Simulation summary

When tetragonal BiPd9Pt2 (P4/mmm) is calculated with DFT-r2SCAN, the Bader partial charge averaged over Pd sites is -0.03 e, the Bader partial charge averaged over Pt sites is -0.24 e and the Bader partial charge averaged over Bi sites is 0.71 e. We ran r2SCAN shifted to the HSE06 gap on La2Mo3O12 (P-421m) and found that its refractive index at 589 nm (E ⊥ c) is 1.90 and its nc(589 nm) is 1.93.